First-principles data

trigonal MoSSe3W (#156), substitutional Sb on the Se site (site 2 of 3), 1 in 12
functional: PET-OMat-S+D3(BJ) (machine-learned potential)
substitution energy: 1.60 eV

hexagonal CSi3Ti5 (#193)
functional: PBEsol
lattice constant a: 7.414 Å
lattice constant c: 5.108 Å

orthorhombic InN5Sc2Y2 (010) surface (#71), 4.7 Å film
functional: revTPSS
remark: doubtful: it includes the strain energy of another functional's geometry
surface energy: 1.03 J/m2

rhombohedral Ge3N8Si3 (#146), neutral vacant N site (next to 1 Ge and 2 Si), 28-atom cell
functional: PBE
net spin moment of the cell: 0.999 μB
largest spin moment on one atom: 0.186 μB

monoclinic As2Ga5P2Sb (#8)
functional: PET-MAD-S 1.6 (machine-learned potential)
shear modulus (Hill average): 41.71 GPa
Young's modulus (Hill average): 103.0 GPa

monoclinic AlGaIn4N6 (010) surface (#8), 10.2 Å film
functional: PBEsol
calculated band gap: 0.72 eV

rhombohedral GeSb2Se2Te2 (#160), 2D form, 1 layer
functional: optB86b-vdW
calculated smallest direct gap: 0.369 eV

FeBC (P63mc), (10-10) surface, 4.7 Å film
functional: PBE
density of states within about 0.2 eV of the Fermi level: 0.507 states/eV per atom
spin polarisation near the Fermi level: -32.55 %
largest spin moment on one atom: 2.514 μB

monoclinic AlGa2InO6 (#8)
functional: SevenNet-0 (machine-learned potential)
shear modulus (Hill average): 57.25 GPa
Young's modulus (Hill average): 151.8 GPa
highest zone-centre vibration of the computed cell: 696.7 cm⁻¹
energy of mixing from InGa3O6 and InAl3O6 in the Cm structure: 5.895 meV/atom
Poisson's ratio (Hill average): 0.326
longitudinal speed of sound in a polycrystal: 6.366 km/s

hexagonal Al5Ni2 (#194)
functional: PBE
density of states within about 0.4 eV of the Fermi level: 0.358 states/eV per atom

monoclinic AsF2H8P (#8)
functional: SevenNet-l3i5+D3(BJ) (machine-learned potential)
volume: 20.5 Å³/atom

trigonal Al2EuSi2 (11-20) surface (#164), 4.2 Å film
functional: PBE
calculated band gap: 0.00 eV

tetragonal BaNb2O6Sr (#123)
functional: PBEsol
lattice constant a: 4.049 Å
lattice constant c: 8.094 Å

B2 IrLu (#221)
functional: PBEsol
remark: doubtful: the average over energy may be far from the value at the Fermi level itself, and can even change the other way
density of states within about 0.4 eV of the Fermi level: 0.363 states/eV per atom

ferroelectric sodium nitrite (100) surface, 7.1 Å film
functional: PBEsol
ionization potential: 5.59 eV

monoclinic PdS6Ta2 (#12), 2D form, 2 layers
functional: PBE+D3(BJ)
density of states within about 0.2 eV of the Fermi level: 0.151 states/eV per atom

C15 Fe2Hf (#227), substitutional Zr on the Hf site, 25% Zr
functional: PBE
lattice constant a: 6.989 Å
mean distance from the doped site to its 16 nearest neighbours: 2.935 Å
change in volume per atom: 0.458 %

monoclinic AlN6Sc4Y (#6)
functional: PW91
remark: doubtful: it includes the strain energy of another functional's geometry
energy of mixing from YSc5N6 and YAl5N6 in the P2/m structure: 51.94 meV/atom

2H-aluminum monophosphide (11-20) surface, 7.7 Å film
functional: PBEsol
electron affinity: 4.08 eV

monoclinic Cu2InO4Sc (010) surface (#12), 8.1 Å film
functional: PBE+U
remark: doubtful: it includes the strain energy of another functional's geometry
surface energy: 0.93 J/m2

CoNiCu (P3m1), neutral Ni vacancy, 27-atom cell
functional: rSCAN
density of states within about 0.4 eV of the Fermi level: 0.880 states/eV per atom
spin polarisation near the Fermi level: -66.26 %
net spin moment of the cell: 22.28 μB
largest spin moment on one atom: 2.011 μB

InBNP (R3m), (11-20) surface, 5.1 Å film
functional: HSE06
calculated band gap: 0.64 eV

rhombohedral C3Nb2Ta2 (11-20) surface (#160), 7.8 Å film
functional: PET-OMAD-S (machine-learned potential)
surface energy: 3.39 J/m2

W (wolfram), (110) surface, 17.9 Å film
functional: r2SCAN
remark: doubtful: it includes the strain energy of another functional's geometry
surface energy: 3.43 J/m2
experimental value: W (Im-3m): mean surface energy = 2.9 J/m² (crystal-vapour)